DFT results

BaCuAs2 [R-3m], on the lattice of BaRhAs2
functional: HSE06
calculated band gap: 0.0 eV

TaNb3CN3 [P4mm]
functional: PET-OMat-S (machine-learned potential)
lowest zone-center optical phonon frequency (negative if imaginary): 78.36 cm⁻¹